DFT results

C₁₂H₄₀As₂Mn₃N₈S₈ (No. 2) | r²SCAN+rVV10 | nearest neighbours (N–H): 1.02 Å | nearest neighbours (H–C): 1.09 Å | nearest neighbours (As–S): 2.14 Å | nearest neighbours (N–Mn): 2.19 Å
CaCo2CP (Cmcm) | r2SCAN | nearest neighbours (Co–C): 1.72 Å | nearest neighbours (Co–P): 2.26 Å | nearest neighbours (Ca–C): 2.52 Å
C₂MoY₂ (No. 136) | r2SCAN | nearest neighbours (Mo–C): 2.09 Å | nearest neighbours (Y–C): 2.43 Å
CoNaNbSe₃ (No. 11) | r2SCAN | nearest neighbours (Co–Se): 2.36 Å | nearest neighbours (Nb–Se): 2.55 Å | nearest neighbours (Na–Se): 2.94 Å
AlAuBaSn₂ (No. 107) | r2SCAN | nearest neighbours (Au–Al): 2.50 Å | nearest neighbours (Au–Sn): 2.87 Å | nearest neighbours (Ba–Al): 3.64 Å
Rb3CeSm3Se8 (R-3m) | r²SCAN+rVV10 | nearest neighbours (Ce–Se): 2.87 Å | nearest neighbours (Sm–Se): 2.92 Å | nearest neighbours (Rb–Se): 3.43 Å
Cl₅FGeRb₂ (No. 107) | r²SCAN+rVV10 | nearest neighbours (Ge–F): 1.79 Å | nearest neighbours (Ge–Cl): 2.30 Å | nearest neighbours (Rb–Cl): 3.41 Å
PdSc₄Zr (No. 123) | r2SCAN | nearest neighbours (Sc–Pd): 2.84 Å | nearest neighbours (Sc–Zr): 3.18 Å
ScZn₆Zr₃ (No. 11) | r2SCAN | nearest neighbours (Sc–Zn): 2.71 Å | nearest neighbours (Zn–Zn): 2.76 Å | nearest neighbours (Zr–Zn): 2.76 Å
Y3Ir2 (R-3c) | r2SCAN | nearest neighbours (Y–Ir): 2.80 Å
Ga₂LaMg₄ (No. 65) | r2SCAN | nearest neighbours (Ga–Ga): 2.47 Å | nearest neighbours (Mg–Ga): 2.76 Å | nearest neighbours (La–Ga): 3.38 Å
CsMgMn2I8 (R-3) | r²SCAN+U+rVV10 | nearest neighbours (Mn–I): 2.67 Å | nearest neighbours (Mg–I): 2.91 Å | nearest neighbours (Cs–I): 4.12 Å
FePd6Cu5 (Cmmm) | r2SCAN | nearest neighbours (Fe–Pd): 2.57 Å | nearest neighbours (Pd–Cu): 2.58 Å
AlLa₂MgSe₅ (No. 36) | r²SCAN+rVV10 | nearest neighbours (Al–Se): 2.35 Å | nearest neighbours (Mg–Se): 2.65 Å | nearest neighbours (La–Se): 3.01 Å
Ba₃Ca₄Sr₄ (No. 12) | r2SCAN | nearest neighbours (Ca–Ca): 4.03 Å | nearest neighbours (Ba–Ba): 4.05 Å | nearest neighbours (Sr–Sr): 4.05 Å
O₉Ra₃Re₂ (No. 166) | r2SCAN | nearest neighbours (Re–O): 1.83 Å | nearest neighbours (Ra–O): 2.82 Å
Ni₆SiV (No. 123) | r2SCAN | nearest neighbours (Ni–Ni): 2.46 Å | nearest neighbours (Ni–Si): 2.46 Å | nearest neighbours (V–Ni): 2.47 Å
Zr2Se3 (P-31c) | r2SCAN | nearest neighbours (Zr–Se): 2.71 Å
Ni3P2Se8 (P-3m1) | r²SCAN+rVV10 | nearest neighbours (P–Se): 2.09 Å | nearest neighbours (Ni–Se): 2.34 Å
Al₃BCa₄CrO₁₄Si (No. 1) | r²SCAN+U | nearest neighbours (B–O): 1.41 Å | nearest neighbours (Si–O): 1.60 Å | nearest neighbours (Cr–O): 1.70 Å | nearest neighbours (Al–O): 1.71 Å | nearest neighbours (Ca–O): 2.35 Å
Br₈ClMo₂ (No. 12) | r²SCAN+U+rVV10 | nearest neighbours (Mo–Br): 2.42 Å | nearest neighbours (Mo–Cl): 2.49 Å
Cl₆LiNa₅ (No. 12) | r2SCAN | nearest neighbours (Li–Cl): 2.66 Å | nearest neighbours (Na–Cl): 2.76 Å
AuBa₄Sr (No. 11) | r2SCAN | nearest neighbours (Ba–Au): 3.28 Å | nearest neighbours (Ba–Sr): 4.09 Å
Ag₂Br₈Pb₃ (No. 12) | r²SCAN+rVV10 | nearest neighbours (Ag–Br): 2.64 Å | nearest neighbours (Pb–Br): 2.99 Å
Na2LiNp3Se6 (C2/m) | r²SCAN+rVV10 | nearest neighbours (Np–Se): 2.93 Å | nearest neighbours (Li–Se): 2.95 Å | nearest neighbours (Na–Se): 2.99 Å
Mg3Ag3Ga2 (P-62m) | r2SCAN | nearest neighbours (Ag–Ga): 2.76 Å | nearest neighbours (Mg–Ga): 2.78 Å
Fr2MnCl5 (I4mm) | r²SCAN+U+rVV10 | nearest neighbours (Mn–Cl): 2.30 Å | nearest neighbours (Fr–Cl): 3.62 Å
AlCuF₆Na (No. 15) | r²SCAN+U | nearest neighbours (Al–F): 1.79 Å | nearest neighbours (Cu–F): 1.91 Å | nearest neighbours (Na–F): 2.29 Å
AsCu₂O₇P (No. 8) | r²SCAN+U | nearest neighbours (P–O): 1.51 Å | nearest neighbours (As–O): 1.67 Å | nearest neighbours (Cu–O): 1.92 Å
CsI₆K₂Na₃ (No. 12) | r²SCAN+rVV10 | nearest neighbours (Na–I): 3.18 Å | nearest neighbours (K–I): 3.50 Å | nearest neighbours (Cs–I): 3.66 Å
CoNi₃ (No. 25) | r2SCAN | nearest neighbours (Co–Ni): 2.45 Å | nearest neighbours (Ni–Ni): 2.45 Å
Cl₄PtRb₂ (No. 123) | r²SCAN+rVV10 | nearest neighbours (Pt–Cl): 2.31 Å | nearest neighbours (Rb–Cl): 3.32 Å